Simulation summary

1. low-density amorphous InGaZnO4 (4.75 g/cm³), Ga atom (bonded to 4 O; 3.34 Å from the defect) at interstitial H (charge +1; as a hydroxyl; nearest metals In at 2.5 Å, In at 2.5 Å, Zn at 2.6 Å, In at 2.7 Å and In at 2.7 Å): r2SCAN (remark: not checked against measurements; a learned potential made the glass; without the cell's charged background, about 0.2 eV higher per unit of positive charge; with the core hole its sign may differ) initial-state contribution to the Ga 1s binding energy shift from the average over Ga atoms in the defect-free film 0.25 eV, initial-state Ga 1s core-level shift (CLS) from the same atom's binding energy in the pristine structure 0.32 eV